Simulation summary

Calculations on the (010) surface of InGa2Cl7 (space group Pna21) (ending in Cl over half a plane of Cl and Cl, from the bulk band edges) with DFT-HSE06 yield an electron affinity χ of 2.77 eV.
With DFT-HSE06, we obtain for chlorine substituting for oxygen (ClO) in MoO3 (space group No. 33) (at (0.25, 0.27, 0.04), Wyckoff 4a) (remark: further charges may be stable) an E(+1/0) - E_VBM of 2.71 eV and an E_CBM - E(+1/0) of 0.36 eV.
Calculations on a (10-14) slab of 15R-ZnS (top layer Zn, then Zn and S, from the bulk band edges) with DFT-HSE06 yield an electron affinity χ of 2.80 eV. When ZnS (phase not stated) is measured, the electron affinity is 3.9 eV (300 K).
Calculations on a (110) slab of Hf4N (space group No. 221) (top layer a half layer of Hf, then Hf2N) with DFT-r2SCAN yield a mean tensile surface stress (τ11 + τ22)/2 of 1.3 N/m.
With DFT-r2SCAN, we obtain for Ni5Ge3 (space group C2/c) a Ni–Ge nearest-neighbor distance of 2.33 Å.
Calculations on wurtz-stannite Cu2CdSiS4 with r2SCAN with HSE06 band edges yield a p-type pinning energy E_pin(p) − E_VBM of 0.11 eV and a depth of the n-type pinning level below EC of 0.96 eV.
Calculations on a (110) slab of L12 NbRu3 (top layer NbRu, then 2 Ru and, on the other side, top layer 2 Ru, then NbRu) with DFT-r2SCAN yield an average surface formation energy of 2.71 J/m² and an isotropic part of the mean tensile surface stress of 2.2 N/m.
With r2SCAN with HSE06 band edges, we obtain for a missing phosphorus atom (VP) in BeZnSi2P4 (space group No. 82) an E(+1/0) - E_VBM of 0.97 eV, an E_CBM - E(+1/0) of 1.00 eV, an E(0/-1) - E_VBM of 1.40 eV and an E_CBM - E(0/-1) of 0.57 eV.
Calculations on a (100) slab of V2WO6 (space group No. 136) (top layer 3 O, then V2W) with r2SCAN+U yield a computed surface bandgap Eg of 0.69 eV.
Calculations on a random alloy of Pb0.745Mg0.255S (space group Fm-3m) with r2SCAN+rVV10 yield a mixing energy of 53.2 meV atom⁻¹, a symmetric Margules parameter W of 0.561 eV per shared site, a crystallographic density Dx of 6.60 g/cc and a (V − V_Vegard)/V_Vegard of 2.0 %.
With r2SCAN with HSE06 band edges, we obtain for Si on Al's site in Al4SiO8 (space group C2/m) (site 4i at 0.46 0 0.28) an unpaired electron count at charge +1 of 0.00, an unpaired electron count at charge 0 of 1 and an unpaired electron count at charge -1 of 0.00.
With r2SCAN+rVV10, we obtain for a (001) slab of stannite Cu2HgGeTe4 (space group No. 121) (top layer a half layer of Cu, then 2 Te) a mean tensile surface stress (τ11 + τ22)/2 of 0.2 N/m.